{"formula": "Si2H6* + F* → SiH3SiH2* + HF* over Mo(110) at an F precoverage of 7.1 per nm²", "case": "1.12 nm² cell", "xc": "rev-vdW-DF2", "remark": "the layer rearranges into a higher form than its reference, and a lower one may exist", "Si-H distance in the transition state (breaking bond) [Å]": 2.12, "H-F distance in the transition state (forming bond) [Å]": 1.22, "magnitude of the transition state's imaginary frequency (rigid slab) [cm-1]": 1009, "net Bader charge on the adsorbate in the transition state [e]": -0.82, "zero-point correction to the forward barrier [eV]": -0.13}
{"formula": "reaction SiH2Cl2* → SiHCl2* + H* on Ni/Si-terminated NiSi(111) precovered with 1.9 acac per nm²", "case": "1.54 nm² cell, acac: acetylacetonate", "xc": "rev-vdW-DF2", "Si-H distance in the transition state (breaking bond) [Å]": 2.10, "magnitude of the transition state's imaginary frequency (rigid slab) [cm-1]": 270, "net Bader charge on the adsorbate in the transition state [e]": -0.25, "zero-point correction to the forward barrier [eV]": -0.03}
{"formula": "Si2H6* dissociation to SiH3SiH2* + H* over Si-terminated TiSi(210) (lattice constants b < c < a)", "xc": "rev-vdW-DF2", "remark": "the barrier may be far too high, as the path may not begin at the reactant's lowest pose", "Si-H distance in the transition state (breaking bond) [Å]": 2.07, "magnitude of the transition state's imaginary frequency (rigid slab) [cm-1]": 628, "net Bader charge on the adsorbate in the transition state [e]": -0.77, "zero-point correction to the forward barrier [eV]": -0.11}
{"formula": "surface step cyclo[C(CH2CH3)(SiH3)CHCHCHCH]* → cyclo[C(CH2CH3)(SiH2)CHCHCHCH]* + H* on the Ni-terminated δ-Ni2Si(100) surface, axes b < a < c", "xc": "rev-vdW-DF2", "remark": "it probably has a faster way to split", "Si-H distance in the transition state (breaking bond) [Å]": 2.09, "magnitude of the transition state's imaginary frequency (rigid slab) [cm-1]": 343, "net Bader charge on the adsorbate in the transition state [e]": -0.15, "zero-point correction to the forward barrier [eV]": -0.04}
{"formula": "dissociation of adsorbed SiH3CH2CHCH2 into adsorbed SiH2CH2CHCH2 and H on the Co/Si-terminated CoSi(100) surface", "xc": "rev-vdW-DF2", "remark": "the barrier may be too low, as DFT didn't follow the whole path; it probably has a faster way to split", "Si-H distance in the transition state (breaking bond) [Å]": 2.70, "magnitude of the transition state's imaginary frequency (rigid slab) [cm-1]": 300, "net Bader charge on the adsorbate in the transition state [e]": -0.40, "zero-point correction to the forward barrier [eV]": -0.09}
{"formula": "SiH* dissociation to H* and Si* on the Rh(111) surface", "xc": "rev-vdW-DF2", "remark": "the saddle is mainly another motion than the bond's breaking", "Si-H distance in the transition state (breaking bond) [Å]": 1.55, "magnitude of the transition state's imaginary frequency (rigid slab) [cm-1]": 690, "net Bader charge on the adsorbate in the transition state [e]": 0.71, "zero-point correction to the forward barrier [eV]": -0.05}
{"formula": "SiHF2* ⟶ SiF2* + H* dissociation on the mixed Ru/Si-terminated (110) facet of RuSi (CsCl type)", "xc": "rev-vdW-DF2", "Si-H distance in the transition state (breaking bond) [Å]": 3.47, "magnitude of the transition state's imaginary frequency (rigid slab) [cm-1]": 464, "net Bader charge on the adsorbate in the transition state [e]": 0.05, "zero-point correction to the forward barrier [eV]": -0.09}
{"formula": "SiH2N(CH3)2_ads → SiHN(CH3)2_ads + H_ads on silicon-terminated Mo5Si3(110)", "xc": "rev-vdW-DF2", "remark": "the barrier may be too low, as DFT didn't follow the whole path", "Si-H distance in the transition state (breaking bond) [Å]": 1.87, "magnitude of the transition state's imaginary frequency (rigid slab) [cm-1]": 322, "net Bader charge on the adsorbate in the transition state [e]": -0.04, "zero-point correction to the forward barrier [eV]": -0.07}
{"formula": "Si3H8* → SiH3SiHSiH3* + H* on the Si-terminated tetragonal MoSi2(112) surface", "xc": "rev-vdW-DF2", "Si-H distance in the transition state (breaking bond) [Å]": 1.67, "magnitude of the transition state's imaginary frequency (rigid slab) [cm-1]": 193, "net Bader charge on the adsorbate in the transition state [e]": -0.18, "zero-point correction to the forward barrier [eV]": -0.06}
{"formula": "Si2H6* → SiH3SiH2* + H* on Ru(0001) precovered with 11.8 O/nm²", "case": "1.02 nm² cell", "xc": "rev-vdW-DF2", "Si-H distance in the transition state (breaking bond) [Å]": 1.86, "magnitude of the transition state's imaginary frequency (rigid slab) [cm-1]": 200, "net Bader charge on the adsorbate in the transition state [e]": 0.19, "zero-point correction to the forward barrier [eV]": -0.05}
{"formula": "SiH2I_ads → SiHI_ads + H_ads on silicon-terminated Mo3Si(110)", "xc": "rev-vdW-DF2", "Si-H distance in the transition state (breaking bond) [Å]": 2.01, "magnitude of the transition state's imaginary frequency (rigid slab) [cm-1]": 431, "net Bader charge on the adsorbate in the transition state [e]": -0.36, "zero-point correction to the forward barrier [eV]": -0.07}
{"formula": "cyclo[CH(SiH)CHCHCHCH]* ⟶ cyclo[CH(Si)CHCHCHCH]* + H* on NiSi2(111) with Si termination", "xc": "rev-vdW-DF2", "Si-H distance in the transition state (breaking bond) [Å]": 2.00, "magnitude of the transition state's imaginary frequency (rigid slab) [cm-1]": 867, "net Bader charge on the adsorbate in the transition state [e]": -1.08, "zero-point correction to the forward barrier [eV]": -0.10}
{"formula": "surface reaction SiH(ads) → H(ads) + Si(ads) on Si-terminated t-WSi2(112), t = tetragonal", "xc": "rev-vdW-DF2", "Si-H distance in the transition state (breaking bond) [Å]": 2.09, "magnitude of the transition state's imaginary frequency (rigid slab) [cm-1]": 100, "net Bader charge on the adsorbate in the transition state [e]": -0.38, "zero-point correction to the forward barrier [eV]": -0.05}
{"formula": "SiH3Cl_ads → SiH2Cl_ads + H_ads on silicon-terminated CoSi2(111)", "xc": "rev-vdW-DF2", "remark": "DFT didn't follow the whole path", "Si-H distance in the transition state (breaking bond) [Å]": 1.53, "magnitude of the transition state's imaginary frequency (rigid slab) [cm-1]": 81, "net Bader charge on the adsorbate in the transition state [e]": 0.00, "zero-point correction to the forward barrier [eV]": -0.04}
{"formula": "reaction SiH2Cl2(a) → SiHCl2(a) + H(a) on PtSi(011), Si termination, b < a < c axis convention", "xc": "rev-vdW-DF2", "Si-H distance in the transition state (breaking bond) [Å]": 1.62, "magnitude of the transition state's imaginary frequency (rigid slab) [cm-1]": 189, "net Bader charge on the adsorbate in the transition state [e]": -0.22, "zero-point correction to the forward barrier [eV]": -0.07}
{"formula": "SiH3_ad → SiH2_ad + H_ad on TiSi2(021) (C49 phase, Si termination, axes b > c > a)", "xc": "rev-vdW-DF2", "Si-H distance in the transition state (breaking bond) [Å]": 2.31, "magnitude of the transition state's imaginary frequency (rigid slab) [cm-1]": 284, "net Bader charge on the adsorbate in the transition state [e]": -0.61, "zero-point correction to the forward barrier [eV]": -0.08}
{"formula": "H-transfer step from adsorbed SiHCl to the W(110) surface, SiHCl* → SiCl* + H*", "xc": "rev-vdW-DF2", "Si-H distance in the transition state (breaking bond) [Å]": 1.95, "magnitude of the transition state's imaginary frequency (rigid slab) [cm-1]": 423, "net Bader charge on the adsorbate in the transition state [e]": -0.50, "zero-point correction to the forward barrier [eV]": -0.05}
{"formula": "SiHOC(CH3)(CHC(CH3)(O))(a) → SiOC(CH3)(CHC(CH3)(O))(a) + H(a) on iridium(111)", "xc": "rev-vdW-DF2", "Si-H distance in the transition state (breaking bond) [Å]": 1.60, "magnitude of the transition state's imaginary frequency (rigid slab) [cm-1]": 487, "net Bader charge on the adsorbate in the transition state [e]": 0.69, "zero-point correction to the forward barrier [eV]": -0.08}
{"formula": "SiHCl_ads → SiCl_ads + H_ads on silicon-terminated NbSi2(10-12)", "xc": "rev-vdW-DF2", "Si-H distance in the transition state (breaking bond) [Å]": 1.94, "magnitude of the transition state's imaginary frequency (rigid slab) [cm-1]": 365, "net Bader charge on the adsorbate in the transition state [e]": -0.47, "zero-point correction to the forward barrier [eV]": -0.05}